| compound | space group | system | method | remark | surface energy [J/m^2] |
|---|---|---|---|---|---|
| pyrite-type stannic oxide(0 0 1) | - | 5.1 Å slab | rigid-ion Morse (force field) | - | 2.15 |
| rutile vanadium dioxide(1 0 0) | - | 9.1 Å slab | vdW-DF2 | doubtful: it includes the strain energy of another functional's geometry | 0.72 |
| FeB-type titanium monosilicide(0 0 1) | Pnma | 7.4 Å slab | r2SCAN | doubtful: it includes the strain energy of another functional's geometry | 2.58 |
| HfZrNbN3 | Imm2 | (010) surface, 4.5 Å film | PET-OMat-S (machine-learned potential) | - | 1.17 |